First-principles data

* TaNa5O5 (space group C2/c, No. 15), 300 K: r2SCAN meta-GGA third-order force as a percentage of the second-order force for classical thermal displacements 19, Γ_4ph as a percentage of Γ_total for heat-carrying phonons 8, percentage contribution of tunneling to thermal conductivity 15
* V4MgO10 (space group P-1, No. 2), 600 K: r2SCAN+U third-order force as a percentage of the second-order force for classical thermal displacements 20, Γ_4ph as a percentage of Γ_total for heat-carrying phonons 9, percentage contribution of tunneling to thermal conductivity 16
* SnPtS4 (space group C2/m, No. 12), 600 K: r2SCAN+rVV10 third-order force as a percentage of the second-order force for classical thermal displacements 20, Γ_4ph as a percentage of Γ_total for heat-carrying phonons 9, percentage contribution of tunneling to thermal conductivity 1
* LaHO (space group P4/nmm), at 600 K: r2SCAN meta-GGA third-order force as a percentage of the second-order force for classical thermal displacements 23, Γ_4ph as a percentage of Γ_total for heat-carrying phonons 6, percentage contribution of tunneling to thermal conductivity 10
* AgCuCdSnSe4 (space group I-4), at 300 K: r2SCAN+rVV10 third-order force as a percentage of the second-order force for classical thermal displacements 24, Γ_4ph as a percentage of Γ_total for heat-carrying phonons 34, percentage contribution of tunneling to thermal conductivity 9
* WOF3 (space group P2_12_12_1, No. 19), 600 K: r2SCAN+U third-order force as a percentage of the second-order force for classical thermal displacements 25, Γ_4ph as a percentage of Γ_total for heat-carrying phonons 26, percentage contribution of tunneling to thermal conductivity 28
* CdCu2SiSe4 (space group I-42m, No. 121), 300 K: r2SCAN meta-GGA third-order force as a percentage of the second-order force for classical thermal displacements 21, Γ_4ph as a percentage of Γ_total for heat-carrying phonons 17, percentage contribution of tunneling to thermal conductivity 3
* SmMoO4F (space group P21/c), at 600 K: r2SCAN meta-GGA third-order force as a percentage of the second-order force for classical thermal displacements 20, Γ_4ph as a percentage of Γ_total for heat-carrying phonons 34, percentage contribution of tunneling to thermal conductivity 40
* WSr2N3 (space group P-1, No. 2), 300 K: r2SCAN meta-GGA third-order force as a percentage of the second-order force for classical thermal displacements 15, Γ_4ph as a percentage of Γ_total for heat-carrying phonons 7, percentage contribution of tunneling to thermal conductivity 7
* MoMg2SrN4 (space group Pmn2_1, No. 31), 600 K: r2SCAN meta-GGA third-order force as a percentage of the second-order force for classical thermal displacements 21, Γ_4ph as a percentage of Γ_total for heat-carrying phonons 7, percentage contribution of tunneling to thermal conductivity 10
* BeP2 (space group P4_12_12, No. 92), 300 K: r2SCAN meta-GGA third-order force as a percentage of the second-order force for classical thermal displacements 15, Γ_4ph as a percentage of Γ_total for heat-carrying phonons 4, percentage contribution of tunneling to thermal conductivity 0.00
* PbFCl-type TbOCl, 300 K: r2SCAN meta-GGA third-order force as a percentage of the second-order force for classical thermal displacements 13, Γ_4ph as a percentage of Γ_total for heat-carrying phonons 10, percentage contribution of tunneling to thermal conductivity 3